At the r2SCAN+rVV10 level, hexagonal Sc2ZnN (P6_3/mmc) shows an energy of formation of -1.2 eV per atom.
According to HSE06+D3, orthorhombic VMo7F48 (Immm) has an energy of formation of -2.4 eV per atom.
At the r²SCAN level, ZrB (Cmcm) shows an energy of formation of -0.7 eV per atom.
According to r²SCAN, tetragonal Fe5Al2Si (I4/mmm) has an energy of formation of -0.2 eV per atom.
According to r²SCAN, tetragonal CoBe3 (P4/mmm) has an energy of formation of -0.2 eV per atom.
According to r2SCAN+rVV10, TlAgHgSe3 (Cm) has an energy of formation of -0.2 eV per atom.
At the r²SCAN level, tetragonal LaY5Ag4 (P4/mmm) shows an energy of formation of -0.2 eV per atom.
At the r2SCAN+rVV10 level, trigonal UH2I2 (P-3m1) shows an energy of formation of -0.8 eV per atom.